Compound	Symmetry	System	Functional	Net moment [μB per atom]
trigonal VGeSe4	P-3m1	(1+1) SL	r2SCAN+rVV10	0.2
CrSe2	-	sheet, two layers, turned 180°, Se over Se	r2SCAN+rVV10	0.8